*HCN → *CN + *H over Ru(0001) | rev-vdW-DF2 (remark: not checked against measurements) | ΔE_rxn (species adsorbed separately) -0.10 eV
reaction MoH2(cyclo[C(CH2CH2)CHCHCHCH])(EtCp)* → MoH2(EtCp)* + cyclo[C(CH2CH2)CHCHCHCH]* on Mo(110) | RPBE//rev-vdW-DF2 (remark: this method puts whole depositions too far uphill) | ΔE_rxn (species adsorbed separately) -0.67 eV